Within optB88-vdW, the (110) surface of RuPdP (space group F-43m, no. 216) (3.9 Å film) is found to have an E_surf of 1.75 J/m^2. Within HSE06, the (010) surface of ordered SnS0.5Te0.5 (space group Pmc21, no. 26) (4.6 Å film) is found to have an EA of 3.75 eV. Within HSEsol, the (100) surface of MoIr2 (space group Pnma, no. 62) (7.1 Å film) is found to have a work function of 5.06 eV. Within r2SCAN, In2Ga5P2As5 (space group Imm2, no. 44) is found to have a unit-cell edge length a of 4.042 Å, a b-axis lattice constant of 4.049 Å and a lattice constant c of 40.28 Å. Neutral hydrogen in an interstitial position in SrCuO6I (space group P312, no. 149) (27-atom cell) was studied in PBEsol+U, where its computed highest occupied to lowest unoccupied eigenvalue gap equals 0.923 eV. Indium substituting for titanium in NiAs-type TiS (1 in 18) was studied in PBEsol, where its substitutional energy equals 4.46 eV. Neutral antisite silicon on the copper sublattice in La2CuZnSi2 (space group P-6m2, no. 187) (24-atom cell, from the pure elements) was studied in AM05 (remark: doubtful: it includes the strain energy of another functional's geometry), where its formation enthalpy equals -1.22 eV. Within MS0, silver substituting for indium in Rh7In (space group Fm-3m, no. 225) (1 in 4) (remark: doubtful: it includes the strain energy of another functional's geometry) is found to have a substitutional energy of 1.92 eV. Within PET-MAD-S 1.6 (machine-learned potential), Ag2ZnAsSe2S2 (space group C2, no. 5) is found to have a mean atomic volume of 23.9 Å³/atom. Ta2Mo5 (space group R-3m, no. 166) was studied in r2SCAN, where its mean atomic volume equals 16.2 Å³/atom. A (11-20) slab of Mn2ZnC (about 8 Å thick (on the ordered crystal's own axes), with Cr for the outermost Mn) was studied in r2SCAN, where its magnetic moment per atom equals 1.27 μ_B/atom. Within MACE-MPA-0 (machine-learned potential), ordered Cu2GeTe1.5Se1.5 (space group P1, no. 1) is found to have a B_0 of 46 GPa.